Simulation summary

TlAgS [Pbca] by r2SCAN meta-GGA → cell volume per atom 24.2 A^3/atom
orthorhombic GaAu₄Pt₂ [Cmmm] by r2SCAN meta-GGA → calculated density 17.96 g/cm3, decomposition energy (negative if stable) 69 meV per atom, cohesive energy Ec 4.14 eV atom⁻¹, N(EF) 0.22 per eV per atom
orthorhombic CdCu₂BS₃Br(110) slab [Pmn2₁] by r2SCAN meta-GGA → surface energy γ 0.30 J/m2
rhombohedral Ni₂Co₃ [R-3m] by r²SCAN, with a core hole → site-averaged nickel 2p3/2 XPS binding energy calculated with a core hole 852.29 eV, ΔEB of Ni 2p3/2 (max − min over sites) 0.00 eV
GdAlTeO6 [P-31c] by r2SCAN meta-GGA → G 81 GPa, modulus of elasticity 208 GPa
LiPdCrO4 [P4122] by r²SCAN+U → computed band gap 1.45 eV
tetragonal InNb₆Si [P-4] by r2SCAN meta-GGA → calculated density 7.97 g/cm3, decomposition energy (negative if stable) 149 meV per atom, cohesive energy Ec 5.85 eV atom⁻¹, N(EF) 0.65 per eV per atom
Sn2Sb [R-3m] by r2SCAN meta-GGA → calculated density 5.77 g/cm3, decomposition energy (negative if stable) 31 meV per atom, cohesive energy Ec 3.00 eV atom⁻¹, N(EF) 0.09 per eV per atom
tetragonal SnBaAs₂ [I-42d] by r²SCAN+rVV10 → computed direct gap Eg^dir 0.72 eV
hexagonal Ti₅HfO₆ [P-62m] by r2SCAN meta-GGA → line resistivity at 8 nm linewidth and 300 K (square cross-section, r2SCAN) 78.2 μΩ-cm
Cd4ZnTe5 [R3m] by Boltzmann equation in r²SCAN+rVV10 → lattice thermal conductivity anisotropy ratio κ_max/κ_min at 300 K (BTE, r2SCAN) 1.06, lattice contribution to the thermal conductivity along the least conducting axis at 300 K, calculated by solving the BTE with the r²SCAN functional 3.57 W/m·K, average frequency-normalised phonon broadening at 300 K from r2SCAN including dispersion interactions 2.3 %, average lattice thermal conductivity at 300 K from the Boltzmann transport equation with r2SCAN 3.72 W/m·K
Ga4Bi3As [I-42m] by r2SCAN meta-GGA → formation enthalpy -0.10 eV atom⁻¹